Simulation summary

According to PET-OMat-S (machine-learned potential), CdPdAu6 (I4/mmm) has an average volume per atom of 18 Å3/atom.
According to HSE06, MgGeP2 (I-42d) has an average volume per atom of 22 Å3/atom.
According to r2SCAN, ScNbSn (P4/nmm) has an average volume per atom of 22 Å3/atom.
At the HISS level, LaBr2I (Cmcm) (remark: doubtful: it relaxed to a cell whose proportions differ from the given one's by over 8%) shows an average volume per atom of 36 Å3/atom.
At the HSE06 level, Y4Au3Li (P4/mmm) (+1.2% biaxial strain in the (001) plane) shows an average volume per atom of 24 Å3/atom.
At the MACE-MPA-0 (machine-learned potential) level, HfAl2Mn3 (P4/mmm) shows an average volume per atom of 14 Å3/atom.
According to PET-OMAD-S (machine-learned potential), Ta2NbAsSb2 (Amm2) has an average volume per atom of 19 Å3/atom.
According to r2SCAN, RhNiAl2 (Fm-3m) has an average volume per atom of 13 Å3/atom.